{"compound": "porous organosilicate glass (SiCOH) with two methyl groups to three Si (modelled as Si27C18O45H54)", "system": "reaction Si-CH3 + HBr → Si-Br + CH4 of one molecule with one Si-CH3 bond, at one 1.84 Å bond picked for a low transition state, with the attacked Si bonded to 3 O and 1 C, and the leaving C to 3 H and 1 Si at angles of 111°, 111° and 112° to the bond", "method": "r²SCAN+rVV10", "remark": "the glass is a bond-switching model", "change in zero-point energy on forming the prereaction complex from the gas-phase molecule and the empty glass [eV]": 0.04, "zero-point correction to ETS, with the free gas and the empty glass as reference [eV]": 0.08, "ZPE of products minus ZPE of reactants (free gas and empty glass as reactants, by-product removed to the gas phase) [eV]": 0.08}
{"compound": "borophosphosilicate glass with three B and two P to 14 Si (modelled as Si28B6P4O75)", "system": "reaction P-O + HBr → P-Br + H-O of one molecule with one P-O bond, at one 1.56 Å bond picked as typical, with the attacked P bonded to 4 O, and the leaving O to 1 P and 1 Si at an angle of 143° to the bond", "method": "r²SCAN+rVV10", "remark": "the glass is a bond-switching model; includes a lasting rearrangement of the glass", "change in zero-point energy on forming the prereaction complex from the gas-phase molecule and the empty glass [eV]": 0.05}
{"compound": "SiO2 (amorphous, low density)", "system": "reaction Si-O + HCl → Si-Cl + H-O of one molecule with one Si-O bond, single reaction site picked for a low TS: breaking bond 1.62 Å, first shell of attacked Si 4 O, first shell of leaving O 2 Si, angle at leaving atom 123°", "method": "r²SCAN+rVV10", "remark": "the glass is a bond-switching model", "change in zero-point energy on forming the prereaction complex from the gas-phase molecule and the empty glass [eV]": 0.04}
{"compound": "a-TiSi2O6", "system": "reaction Ti-O + NH3 → Ti-NH2 + H-O of one molecule with one Ti-O bond, attack at Ti with 4 O nearest neighbors, breaking a typical 1.79 Å bond to O, which has 1 Si and 1 Ti as neighbors and a bond angle of 129°", "method": "r²SCAN+rVV10", "remark": "a learned potential made the glass; other bonds change too", "change in zero-point energy on forming the prereaction complex from the gas-phase molecule and the empty glass [eV]": 0.12}
{"compound": "hydrogenated amorphous silicon carbonitride (SiCN:H) with 21% H (modelled as Si46N32C26H28)", "system": "reaction Si-H + H2 → Si-H + H2 of one molecule with one Si-H bond, at one 1.47 Å bond picked for a low transition state, with the attacked Si bonded to 1 H, 2 N and 1 C, and the leaving H to 1 Si", "method": "r²SCAN+rVV10", "remark": "the glass is a bond-switching model; this glass's gap and easiest reactions may be those of defects", "change in zero-point energy on forming the prereaction complex from the gas-phase molecule and the empty glass [eV]": 0.19}
{"compound": "a-TeO2", "system": "reaction Te-O + HF → Te-F + H-O of one molecule with one Te-O bond, single reaction site picked for a low TS: breaking bond 1.89 Å, first shell of attacked Te 4 O, first shell of leaving O 2 Te, angle at leaving atom 107°", "method": "r²SCAN+rVV10", "remark": "a learned potential made the glass", "change in zero-point energy on forming the prereaction complex from the gas-phase molecule and the empty glass [eV]": 0.01, "zero-point vibrational energy correction to the reaction energy (isolated molecule and bare glass as reactants) [eV]": 0.08}
{"compound": "phosphosilicate glass with one P to eight Si (modelled as Si32P4O74)", "system": "reaction Si-O + H2S → Si-SH + H-O of one molecule with one Si-O bond, at one 1.62 Å bond picked as typical, with the attacked Si bonded to 4 O, and the leaving O to 2 Si at an angle of 141° to the bond", "method": "r²SCAN+rVV10", "remark": "the glass is a bond-switching model", "change in zero-point energy on forming the prereaction complex from the gas-phase molecule and the empty glass [eV]": 0.13}
{"compound": "amorphous SiBCN containing 8 atomic percent hydrogen (modeled as Si28B24N54C8H10)", "system": "reaction Si-C + CH3OH → Si-OCH3 + H-C of one molecule with one Si-C bond, one representative site, d(Si–C) = 1.9 Å, attacked Si bound to 2 N + 2 C, leaving C to 2 B + 2 Si, ∠Si–C–X = 95°, 115°, 130°", "method": "r²SCAN+rVV10", "remark": "the glass is a bond-switching model; other bonds change too; this glass's gap and easiest reactions may be those of defects", "change in zero-point energy on forming the prereaction complex from the gas-phase molecule and the empty glass [eV]": 0.09}
{"compound": "a-Nb2O5", "system": "reaction Nb-O + HF → Nb-F + H-O of one molecule with one Nb-O bond, a single typical 1.9 Å bond between the attacked Nb (bound to 6 O) and the leaving O (bound to 3 Nb, angles to the bond 106° and 131°)", "method": "r²SCAN+rVV10", "remark": "a learned potential made the glass; other bonds change too", "change in zero-point energy on forming the prereaction complex from the gas-phase molecule and the empty glass [eV]": 0.06}
{"compound": "amorphous SiO_x network with stoichiometry x = 1.75 (represented by Si40O70)", "system": "reaction Si-Si + HCl → Si-Cl + H-Si of one molecule with one Si-Si bond, at one representative 2.29 Å bond, attacked Si coordinated to 3 O and 1 Si, leaving Si coordinated to 3 O and 1 Si at 108°, 109° and 111° to that bond", "method": "r²SCAN+rVV10", "remark": "the glass is a bond-switching model", "change in zero-point energy on forming the prereaction complex from the gas-phase molecule and the empty glass [eV]": 0.04, "zero-point vibrational energy correction to the reaction energy (isolated molecule and bare glass as reactants) [eV]": 0.11}
{"compound": "a-GeSe2", "system": "reaction Ge-Se + HF → Ge-F + H-Se of one molecule with one Ge-Se bond, a single typical 2.41 Å bond between the attacked Ge (bound to 4 Se) and the leaving Se (bound to 2 Ge, bond angle 103°)", "method": "r²SCAN+rVV10", "remark": "a learned potential made the glass; includes a lasting rearrangement of the glass", "change in zero-point energy on forming the prereaction complex from the gas-phase molecule and the empty glass [eV]": 0.05, "zero-point vibrational energy correction to the reaction energy (isolated molecule and bare glass as reactants) [eV]": 0.01}
{"compound": "amorphous SiOCN with 11% H (modelled as Si40O40N18C10H14)", "system": "reaction Si-O + H2S → Si-SH + H-O of one molecule with one Si-O bond, at one 1.68 Å bond picked for a low product, with the attacked Si bonded to 2 O, 1 N and 1 C, and the leaving O to 2 Si at an angle of 153° to the bond", "method": "r²SCAN+rVV10", "remark": "the glass is a bond-switching model", "change in zero-point energy on forming the prereaction complex from the gas-phase molecule and the empty glass [eV]": 0.05, "zero-point correction to ETS, with the free gas and the empty glass as reference [eV]": 0.04, "zero-point vibrational energy correction to the reaction energy (isolated molecule and bare glass as reactants) [eV]": 0.16}
{"compound": "a-InGaZnO4", "system": "reaction Zn-O + NH3 → Zn-NH2 + H-O of one molecule with one Zn-O bond, for one 2.01 Å bond taken as typical, with O (coordinated to 2 Zn and 2 In, at 107°, 118° and 127° to the bond) displaced from the attacked Zn (4-fold coordinated by O)", "method": "r²SCAN+rVV10", "remark": "a learned potential made the glass; other bonds change too", "change in zero-point energy on forming the prereaction complex from the gas-phase molecule and the empty glass [eV]": 0.11}
{"compound": "a-CaMgSi2O6", "system": "reaction Ca-O + H2 → Ca-H + H-O of one molecule with one Ca-O bond, one 2.33 Å bond taken as typical, Ca (attacked, 8 O neighbours) and O (leaving, 1 Si, 1 Mg and 2 Ca neighbours at 84°, 91° and 140° to the bond)", "method": "r²SCAN+rVV10", "remark": "a learned potential made the glass", "change in zero-point energy on forming the prereaction complex from the gas-phase molecule and the empty glass [eV]": 0.20}
{"compound": "a-GeSe", "system": "reaction Ge-Se + HCl → Ge-Cl + H-Se of one molecule with one Ge-Se bond, at one Ge–Se bond taken as typical, 2.43 Å long and at 104° to the leaving atom's other bond, attacked Ge coordinated to 2 Se and 1 Ge, leaving Se to 2 Ge", "method": "r²SCAN+rVV10", "remark": "a learned potential made the glass", "change in zero-point energy on forming the prereaction complex from the gas-phase molecule and the empty glass [eV]": 0.04}